Computed values

pyrite-type PtP₂ was studied in r²SCAN, where its density ρ equals 9.10 g/cm3, its decomposition energy (negative if stable) equals -352 meV/atom and its cohesive energy (E_coh) equals 4.94 eV atom⁻¹. Experiment gives it a density of 9.01 g/cm³.

Within r²SCAN, tetragonal Ca₂CuAlSe₄ (space group I4̄2m) is found to have a density ρ of 3.63 g/cm3, a decomposition energy (negative if stable) of 230 meV/atom and a cohesive energy (E_coh) of 4.03 eV atom⁻¹.

Within r²SCAN, orthorhombic Sc₂BeSi₃ (space group Fmmm) is found to have a density ρ of 3.24 g/cm3, a decomposition energy (negative if stable) of 29 meV/atom, a cohesive energy (E_coh) of 4.90 eV atom⁻¹ and a total DOS at the Fermi energy of 0.17 per eV per atom.

Within r²SCAN, RbZnPO4 (space group P21) is found to have a density ρ of 3.81 g/cm3, a decomposition energy (negative if stable) of -64 meV/atom and a cohesive energy (E_coh) of 4.72 eV atom⁻¹.

Within GGA-PBEsol, orthorhombic V₂WCr (space group Immm) is found to have a density ρ of 10.68 g/cm3, a decomposition energy (negative if stable) of 29 meV/atom and a total DOS at the Fermi energy of 0.90 per eV per atom.

Within r²SCAN, La2Ir2Ge (space group C2/c) is found to have a density ρ of 11.05 g/cm3, a decomposition energy (negative if stable) of 21 meV/atom, a cohesive energy (E_coh) of 6.06 eV atom⁻¹ and a total DOS at the Fermi energy of 0.57 per eV per atom.

Within r2SCAN+rVV10, monoclinic RbNa₂HoBr₆ (space group C2) is found to have a density ρ of 3.57 g/cm3 and a decomposition energy (negative if stable) of 22 meV/atom.

Within r²SCAN, LaAgOSe (space group P4/nmm) is found to have a density ρ of 7.07 g/cm3, a decomposition energy (negative if stable) of -45 meV/atom and a cohesive energy (E_coh) of 5.26 eV atom⁻¹.

SrGeSe2 (space group Pmc21) was studied in r²SCAN, where its density ρ equals 5.01 g/cm3, its decomposition energy (negative if stable) equals 50 meV/atom and its cohesive energy (E_coh) equals 3.96 eV atom⁻¹.

Within r²SCAN, CuInW2O8 (space group C2/c) is found to have a density ρ of 8.06 g/cm3, a decomposition energy (negative if stable) of -8 meV/atom and a cohesive energy (E_coh) of 5.75 eV atom⁻¹.

TlLaS2 (space group R-3m) was studied in r²SCAN, where its density ρ equals 5.75 g/cm3, its decomposition energy (negative if stable) equals -3 meV/atom and its cohesive energy (E_coh) equals 4.73 eV atom⁻¹.

Within r²SCAN, orthorhombic Ba₃GeO₄ (space group Pmn2₁) is found to have a density ρ of 5.58 g/cm3, a decomposition energy (negative if stable) of 127 meV/atom and a cohesive energy (E_coh) of 5.13 eV atom⁻¹.